{"compound": "Zn8Ge", "space_group": "I4/mmm", "method": "HSE12", "theoretical band gap Eg [eV]": 0.00}
{"compound": "iodine(V) fluoride", "space_group": "Cmc2_1", "system": "pressure: 2 GPa", "method": "CAM-B3LYP", "theoretical band gap Eg [eV]": 9.38}
{"compound": "gaspéite (nickel(II) carbonate)", "method": "DFT (PBEsol)", "remark": "not the ground state", "average electron effective mass [mₑ]": 2.50}
{"compound": "NiAg5In4", "space_group": "C2/m", "system": "-1.2% equibiaxial strain in (001)", "method": "r2SCAN meta-GGA", "electronic density of states near the Fermi level (within about 0.2 eV) [states/eV per atom]": 0.399, "E_strain [meV per atom]": 1.789, "mean in-plane stress σ∥ (positive = tensile) [GPa]": -1.212}
{"compound": "Ni3Au2AgPb2", "space_group": "Amm2", "method": "PET-OMat-S (machine-learned potential)", "E_f [eV/atom]": 0.20}
{"compound": "Ti2SnS3Se3", "space_group": "P3m1", "method": "HSE06 hybrid DFT", "remark": "doubtful: it includes the strain energy of another functional's geometry", "E_f [eV/atom]": -1.01}
{"compound": "C5N4", "space_group": "R3c", "method": "HSE12", "theoretical minimum direct band gap [eV]": 8.155, "median energy of optical transitions [eV]": 10.91}
{"compound": "Ti5In4Ga", "space_group": "P4/mmm", "system": "+3% strain along the [110] axis, no transverse cell relaxation", "method": "DFT-LDA", "electronic density of states near the Fermi level (within about 0.2 eV) [states/eV per atom]": 0.905}
{"compound": "Pb2Zr3O8", "space_group": "C2/m", "method": "r2SCAN meta-GGA", "density ρ [g cm⁻³]": 6.510, "mean nearest-neighbour distance [Å]": 2.133, "a [Å]": 12.31, "lattice parameter b [Å]": 6.492, "lattice parameter c [Å]": 5.557, "lattice angle β of the conventional cell [°]": 110.3}
{"compound": "WTi2Al3", "space_group": "Amm2", "system": "+2.4% uniaxial strain along [001]", "method": "HSE06 hybrid DFT", "theoretical band gap Eg [eV]": 0.00}
{"compound": "MnFeZn4", "space_group": "Immm", "method": "HSE12", "mean atomic volume [A^3/atom]": 14.8}
{"compound": "HfTi2Cr2N5", "space_group": "R-3m", "method": "BEEF-vdW", "remark": "not the ground state", "electronic density of states near the Fermi level (within about 0.2 eV) [states/eV per atom]": 0.390, "largest on-site spin moment [Bohr magnetons]": 2.281}